Calculated properties

Q: What does harmonic transition-state theory on optB88-vdW//rev-vdW-DF2 give for the reaction CH3CH2CH2* → CH3CHCH2* + H* on Ru(10-11) (remark: the same calculation in rev-vdW-DF2 missed its lab check on barriers)?
A: The base-10 logarithm of the forward reaction rate constant in s⁻¹ at 200 °C is 11.4, the base-10 logarithm of the forward reaction rate constant in s⁻¹ at 300 °C is 11.7, the base-10 logarithm of the forward reaction rate constant in s⁻¹ at 400 °C is 11.9 and the log10 of the reverse rate constant in s⁻¹ at 300 °C, per site at unit coverages is 6.9.